First-principles data

CoPtAl2 (P21) / LDA (remark: doubtful: it includes the strain energy of another functional's geometry) / formation energy -0.75 eV atom⁻¹
ordered NbSe0.75S1.25 (Cm) / r²SCAN-L (remark: doubtful: it includes the strain energy of another functional's geometry) / formation energy -1.07 eV atom⁻¹
NbCl3Br (C2/m) / rev-vdW-DF2 / formation energy -1.41 eV atom⁻¹
TiNbWAl (F-43m) / r2SCAN / formation energy -0.22 eV atom⁻¹
ordered Sr0.5Ca0.5Si2 (I-4m2) / r2SCAN / formation energy -0.40 eV atom⁻¹
SnGeSe3 (P21/c) / PET-MAD-S 1.6 (machine-learned potential) (remark: doubtful: it includes the strain energy of another functional's geometry) / formation energy -0.36 eV atom⁻¹
In2Ga6AsP3Sb4 (Fmm2) / LDA (remark: doubtful: it includes the strain energy of another functional's geometry) / formation energy -0.17 eV atom⁻¹
Zn3HgS2Se2 (C2) / PBEsol / formation energy -0.59 eV atom⁻¹
CuIrS2 (R-3m) / HSE06 (remark: doubtful: it includes the strain energy of another functional's geometry) / formation energy -0.49 eV atom⁻¹
In3GaTe2Se2 (Pm) / rev-vdW-DF2 / formation energy -0.38 eV atom⁻¹
ordered Ta8Al0.5Ga0.5 (C2/m) / PET-MAD-S 1.6 (machine-learned potential) / formation energy -0.06 eV atom⁻¹
CuAg3TiTe4 (I222) / r2SCAN / formation energy -0.35 eV atom⁻¹
TiTa (Cmmm) / r2SCAN / formation energy 0.09 eV atom⁻¹
ordered In0.4Ga0.6P (C2) / PET-MAD-S 1.6 (machine-learned potential) / formation energy -0.45 eV atom⁻¹
ilmenite-type ZnSnO3 (R-3) / PBEsol / formation energy -1.61 eV atom⁻¹
Na5AuBr3Cl (Cm) / SCAN (remark: doubtful: it includes the strain energy of another functional's geometry) / formation energy -1.58 eV atom⁻¹
Ru3Ge (P63/mmc) / HSE06 / formation energy 0.10 eV atom⁻¹
HfNbSe3Te (Pm) / HSE06 (remark: doubtful: it includes the strain energy of another functional's geometry) / formation energy -1.05 eV atom⁻¹
FeBi2 (I4/mcm) / WC (remark: doubtful: it includes the strain energy of another functional's geometry) / formation energy 0.34 eV atom⁻¹
Sc4Ir2Pt (R-3m) / r2SCAN / formation energy -1.11 eV atom⁻¹
BaAsF (C2/m) / r2SCAN / formation energy -2.49 eV atom⁻¹
Sb2SSeTe (C2/m) / SevenNet-0 (machine-learned potential) (remark: doubtful: it includes the strain energy of another functional's geometry) / formation energy -0.22 eV atom⁻¹
LaLuB4C4 (P4/m) / PET-OMat-S (machine-learned potential) / formation energy -0.46 eV atom⁻¹
In6TeSe3S4 (P1) / LDA (remark: doubtful: it includes the strain energy of another functional's geometry) / formation energy -0.60 eV atom⁻¹
Sr5Si4 (C2/m) / r2SCAN / formation energy -0.49 eV atom⁻¹
Hf2Ta3Sb4 (Cm) / MS1 (remark: doubtful: it includes the strain energy of another functional's geometry) / formation energy -0.25 eV atom⁻¹
Ag3PS4 (Pmn21) / PBEsol+D3 (remark: doubtful: it includes the strain energy of another functional's geometry) / formation energy -0.27 eV atom⁻¹
LiAuH2 (R-3m) / LDA (remark: doubtful: it includes the strain energy of another functional's geometry) / formation energy -0.32 eV atom⁻¹
Sc3Ti5N8 (R-3m) / r2SCAN / formation energy -2.06 eV atom⁻¹
Sr2Cu3O5 (Cmmm) / LDA (remark: doubtful: it includes the strain energy of another functional's geometry) / formation energy -1.83 eV atom⁻¹
IrAg2Zn6 (C2/m) / PBEsol / formation energy -0.13 eV atom⁻¹
Fe6NiPtN2 (Fm-3m) / PET-OMat-S (machine-learned potential) / formation energy -0.13 eV atom⁻¹